{"formula": "SrPtAu11", "sg": "P-1", "case": "neutral Au vacancy (site 2 of 7), 26-atom cell, from the pure elements", "xc": "PBEsol", "E_f [eV]": 0.93}
{"formula": "tetragonal Ca2Ni3P4", "sg": "#115", "case": "point defect V_Ni (q = 0) (site 2 of 3), 36-atom cell, μ_i = μ_i(pure element)", "xc": "r2SCAN", "E_f [eV]": 1.20}
{"formula": "tetragonal La2Ag3CuSn4", "sg": "#115", "case": "point defect Ag_Sn (q = 0) (site 2 of 3), 30-atom cell, μ_i = μ_i(pure element)", "xc": "PET-MAD-S 1.6 (machine-learned potential)", "E_f [eV]": 0.15}
{"formula": "Sn3Ge3Se5Te", "sg": "P1", "case": "neutral Sn vacancy (next to 5 Se and 1 Te), 36-atom cell, from the pure elements", "xc": "r2SCAN", "E_f [eV]": 0.77}
{"formula": "orthorhombic AgNCO", "sg": "#63", "case": "point defect Ag_i (q = 0), 32-atom cell, μ_i = μ_i(pure element)", "xc": "r2SCAN+D3(BJ)", "E_f [eV]": 2.09}
{"formula": "trigonal Zr3NiCu2Al3", "sg": "#157", "case": "point defect Cu_Zr (q = 0), 27-atom cell, μ_i = μ_i(pure element)", "xc": "PET-MAD-S 1.6 (machine-learned potential)", "E_f [eV]": 2.36}
{"formula": "Mg2ZrRh", "sg": "P4mm", "case": "neutral Mg vacancy (12-fold site), 32-atom cell, from the pure elements", "xc": "r2SCAN", "E_f [eV]": 1.46}
{"formula": "trigonal Pt3CuAl6", "sg": "#156", "case": "point defect B_i (q = 0), 40-atom cell, μ_i = μ_i(pure element)", "xc": "PBEsol", "E_f [eV]": 2.38}
{"formula": "Y3IrNi2Al3", "sg": "P31m", "case": "neutral Al vacancy, 27-atom cell, from the pure elements", "xc": "PET-OMat-S (machine-learned potential)", "E_f [eV]": 1.81}
{"formula": "orthorhombic ordered Mg0.4Cd0.6S", "sg": "#44", "case": "point defect V_Cd (q = 0) (site 1 of 2), 30-atom cell, μ_i = μ_i(pure element)", "xc": "MACE-MPA-0 (machine-learned potential)", "E_f [eV]": 3.07}
{"formula": "triclinic In7As6Sb", "sg": "#1", "case": "point defect V_In (q = 0) (site 6 of 7), 28-atom cell, μ_i = μ_i(pure element)", "xc": "r2SCAN", "E_f [eV]": 3.14}
{"formula": "rhombohedral Ti4CrCN4", "sg": "#160", "case": "point defect V_C (q = 0), 40-atom cell, μ_i = μ_i(pure element)", "xc": "PBEsol", "E_f [eV]": 1.12}
{"formula": "tetragonal CoPt6Ni5", "sg": "#123", "case": "point defect V_Ni (q = 0) (site 3 of 3), 48-atom cell, μ_i = μ_i(pure element)", "xc": "optPBE-vdW", "remark": "doubtful: it includes the strain energy of another functional's geometry", "E_f [eV]": 1.13}
{"formula": "triclinic LaRhAl11", "sg": "#2", "case": "point defect V_Al (q = 0) (next to 10 Al), 26-atom cell, μ_i = μ_i(pure element)", "xc": "r2SCAN", "E_f [eV]": 0.24}
{"formula": "orthorhombic cadmium diarsenide", "sg": "#33", "case": "point defect V_Cd (q = 0), 24-atom supercell, Cd-rich conditions", "xc": "r2SCAN", "E_f [eV]": 2.44}
{"formula": "monoclinic Co3Ni4Al7", "sg": "#6", "case": "point defect C_i (q = 0), 28-atom cell, μ_i = μ_i(pure element)", "xc": "MACE-MPA-0 (machine-learned potential)", "E_f [eV]": 2.78}
{"formula": "Hf3VC2As2", "sg": "P3m1", "case": "neutral Hf vacancy (site 1 of 3), 32-atom cell, from the pure elements", "xc": "PET-MAD-S 1.6 (machine-learned potential)", "E_f [eV]": 5.00}
{"formula": "triclinic Zr7As4", "sg": "#2", "case": "point defect As_i (q = 0), 44-atom supercell, Zr-rich conditions", "xc": "PBEsol", "E_f [eV]": 3.85}
{"formula": "angelellite (Fe4As2O11)", "sg": "P-1", "case": "neutral O vacancy (site 2 of 6), 34-atom cell, from the pure elements", "xc": "optB88-vdW", "remark": "not the ground state; doubtful: it includes the strain energy of another functional's geometry", "E_f [eV]": 1.66}
{"formula": "hexagonal Zr3SnTe8", "sg": "#186", "case": "point defect Sn_i (q = 0), 24-atom cell, μ_i = μ_i(pure element)", "xc": "r2SCAN", "E_f [eV]": -0.88}
{"formula": "tetragonal Y2Au3Al4Sn", "sg": "#115", "case": "point defect V_Al (q = 0) (site 1 of 3), 40-atom cell, μ_i = μ_i(pure element)", "xc": "HSE06", "remark": "doubtful: it includes the strain energy of another functional's geometry", "E_f [eV]": 2.40}
{"formula": "orthorhombic ordered In0.5Ga0.5Sb", "sg": "#21", "case": "point defect V_Ga (q = 0) (site 1 of 2), 36-atom cell, μ_i = μ_i(pure element)", "xc": "MACE-MPA-0 (machine-learned potential)", "E_f [eV]": 0.51}
{"formula": "monoclinic ordered MgHf0.5Ti1.5O5", "sg": "#8", "case": "point defect V_O (q = 0) (site 4 of 10), 48-atom cell, μ_i = μ_i(pure element)", "xc": "HSE06", "E_f [eV]": 6.01}
{"formula": "triclinic Pb7S2Se3Te2", "sg": "#2", "case": "point defect Te_Se (q = 0) (site 2 of 2), 28-atom cell, μ_i = μ_i(pure element)", "xc": "r2SCAN", "E_f [eV]": 0.50}
{"formula": "monoclinic LaZr2NbO8", "sg": "#5", "case": "point defect V_Zr (q = 0) (4-fold site), 24-atom cell, μ_i = μ_i(pure element)", "xc": "PBEsol", "remark": "doubtful: the cell isn't fully relaxed", "E_f [eV]": 14.74}
{"formula": "Pd12AuSn3", "sg": "P4/mmm", "case": "neutral Sn vacancy (site 1 of 2), 32-atom cell, from the pure elements", "xc": "MACE-MPA-0 (machine-learned potential)", "E_f [eV]": 3.37}
{"formula": "orthorhombic Fe3Pd13", "sg": "#38", "case": "point defect V_Pd (q = 0) (site 4 of 7), 32-atom supercell, Pd-rich conditions", "xc": "SevenNet-0 (machine-learned potential)", "E_f [eV]": 0.73}
{"formula": "cubic Ta3Mo", "sg": "#225", "case": "point defect V_Ta (q = 0) (next to 4 Mo and 4 Ta), 32-atom supercell, Ta-rich conditions", "xc": "r2SCAN+rVV10", "remark": "doubtful: it includes the strain energy of another functional's geometry", "E_f [eV]": 3.66}
{"formula": "GaAl6As7", "sg": "I-4m2", "case": "neutral As vacancy (site 1 of 4), 28-atom cell, from the pure elements", "xc": "r2SCAN", "E_f [eV]": 3.76}
{"formula": "Ag14GaSn", "sg": "Amm2", "case": "neutral Ag vacancy (site 7 of 7), 32-atom cell, from the pure elements", "xc": "SG4", "remark": "doubtful: it includes the strain energy of another functional's geometry", "E_f [eV]": 1.05}
{"formula": "tetragonal LaZrGe", "sg": "#139", "case": "point defect V_Ge (q = 0), 30-atom cell, μ_i = μ_i(pure element)", "xc": "PBEsol", "E_f [eV]": 3.28}
{"formula": "rhombohedral V5Al2C3", "sg": "#166", "case": "point defect Vac_V (q = 0) (site 3 of 3), 40-atom cell, μ_i = μ_i(pure element)", "xc": "rev-vdW-DF2", "remark": "doubtful: it includes the strain energy of another functional's geometry", "E_f [eV]": 3.29}